According to r²SCAN, a thin (11-20)-oriented layer of CsPtF6 (roughly 8 angstroms thick, using the ordered phase's crystallographic axes, outermost fluorine atoms replaced by chlorine) has a work function of 7.4 eV.

At the HSE level, the (100) surface of ZrCuGa (space group Pnma) (9.7 Å film) shows a work function of 4.6 eV.

At the r²SCAN level, orthorhombic BaZn2Al5(100) surface (space group Immm, #71) (4.2 Å thin film) shows a work function of 3.9 eV.

At the r2SCAN+rVV10 level, a freestanding sheet of NbMoS4 (with +4% equibiaxial strain applied in the sheet plane) shows a work function of 6.3 eV.

At the MGGAC level, a thin (100)-oriented layer of ScHfCu (around 8 angstroms thick, outermost copper swapped out for gold) shows a work function of 3.6 eV.

At the r2SCAN+SOC level, tetragonal Hf3TaRh2(110) surface (space group P4/mmm, #123) (4.6 Å thin film) shows a work function of 4.0 eV.

According to r2SCAN+D3(BJ), orthorhombic GaAl2PAs2(001) surface (space group Immm, #71) (22.7 Å thin film) has a work function of 4.8 eV.

At the TASK level, tetragonal BSi2As(110) surface (space group I-42d, #122) (5.4 Å thin film) shows a work function of 4.5 eV.

According to r2SCAN+SOC, orthorhombic ordered Hf0.5Zr0.5Zn2(100) surface (space group Immm, #71) (8.5 Å thin film) has a work function of 4.5 eV.

At the GGA-PBEsol level, L12 YbIn3(111) surface (10.5 Å thin film) shows a work function of 3.9 eV.

According to TASK, a freestanding sheet of trigonal Nb2CSTe (space group P3m1, #156) (1-layer) (remark: doubtful) has a work function of 5.8 eV.

According to AM05, tetragonal TiNi2Si3(101) surface (space group I4/mmm, #139) (11.0 Å thin film) has a work function of 4.3 eV.